Calculated properties

Formula & Symmetry & System & experiment & Theory & Remark & Surface energy γ [J/m2] \\
\hline
ordered InAs0.8Sb0.2(100) & #119 & 6.6 Å film & - & LDA & doubtful: it includes the strain energy of another functional's geometry & 0.7 \\
NiIn2 & I4/mcm & (101) surface, 10.5 Å film & - & PBE & - & 0.7 \\
TaVO5 & Pmn21 & (100) surface, 5.6 Å film & - & PBE & - & 0.5 \\
InAl2N2As(11-20) & #156 & 7.0 Å film & - & LDA & doubtful: it includes the strain energy of another functional's geometry & 0.9 \\
CoNiSi4(101) & #123 & 12.3 Å film & - & PET-OMat-S (machine-learned potential) & - & 1.3 \\
NiCu2Al(110) & #216 & 8.1 Å film & - & SevenNet-0 (machine-learned potential) & - & 1.4 \\
alpha-Ta2C & P-3m1 & (10-10) surface, 10.7 Å film & - & PBE & doubtful: it includes the strain energy of another functional's geometry & 3.7 \\
bronze-phase titanium dioxide(001) & - & 12.5 Å film & TiO2 (rutile, P42/mnm): mean surface energy 2.2 J/m² (calorimetry) & Buckingham (force field) & - & 1.0 \\
Ta2WSi6(001) & #21 & 13.0 Å film & - & r2SCAN & doubtful: it includes the strain energy of another functional's geometry & 2.3 \\
NbTi & Cmmm & (100) surface, 9.7 Å film & - & LDA & doubtful: it includes the strain energy of another functional's geometry & 2.4 \\
K2Au2GeSe4 & Fddd & (001) surface, 11.8 Å film & - & PBE & - & 0.1 \\
BAlAsBi(11-20) & #160 & 7.9 Å film & - & MS2 & doubtful: it includes the strain energy of another functional's geometry & 0.8 \\
Ga2AlPAs2 & P3m1 & (11-20) surface, 7.9 Å film & - & PBEsol & - & 0.8 \\
FeNiTe2(11-20) & #164 & 3.9 Å film & - & PBEsol & doubtful & 0.4 \\
Hf2ZrC3(001) & #71 & 19.5 Å film & - & PBE & doubtful: it includes the strain energy of another functional's geometry & 3.7 \\
Ge2STe & Cm & (010) surface, 6.0 Å film & - & WC & doubtful: it includes the strain energy of another functional's geometry & 0.4 \\
tantalum nitride(10-10) & #189 & 12.1 Å film & - & PET-MAD-S 1.6 (machine-learned potential) & - & 2.9 \\
CdZn4S4Te(11-20) & #160 & 8.0 Å film & - & PBE & - & 0.2 \\
Si2P2O & Cmc21 & (010) surface, 6.4 Å film & - & SevenNet-0 (machine-learned potential) & - & 0.3 \\
In2AlSb2As & P3m1 & (11-20) surface, 8.9 Å film & - & PET-OMAD-S (machine-learned potential) & - & 0.5 \\
L11 NiCu & R-3m & (10-10) surface, 3.6 Å film & - & optB88-vdW & doubtful: it includes the strain energy of another functional's geometry & 2.4 \\
CaBi2 & Cmcm & (001) surface, 4.5 Å film & - & SevenNet-0 (machine-learned potential) & - & 0.3 \\
HfZrCN & P3m1 & (11-20) surface, 4.8 Å film & - & PBE & doubtful: it includes the strain energy of another functional's geometry & 2.9 \\
lithium indium oxide(100) & #141 & 8.7 Å film & - & PBE & doubtful: it includes the strain energy of another functional's geometry & 0.6 \\
L12 PdPt3(111) & - & 4.6 Å film & - & PET-OMat-S (machine-learned potential) & - & 1.5 \\
ordered chalcopyrite zinc tin phosphide(110) & - & 7.9 Å film & - & PBEsol & - & 0.8 \\
PdNiGe2 & Pmn21 & (100) surface, 7.0 Å film & - & SevenNet-0 (machine-learned potential) & - & 0.9 \\
B2AsSb & R3m & (11-20) surface, 3.5 Å film & - & PET-OMat-S (machine-learned potential) & - & 0.9 \\
hafnium disulfide(110) & #122 & 7.8 Å film & - & PBEsol & doubtful: it includes the strain energy of another functional's geometry & -0.1 \\
WMoC & P21212 & (010) surface, 5.2 Å film & - & PBE & - & 3.2 \\
cubic lanthanum oxyfluoride(110) & #216 & 4.1 Å film & - & SevenNet-0+D3(BJ) (machine-learned potential) & - & 0.7 \\
RuNiAl3(110) & #107 & 6.5 Å film & - & r2SCAN & doubtful: it includes the strain energy of another functional's geometry & 1.8 \\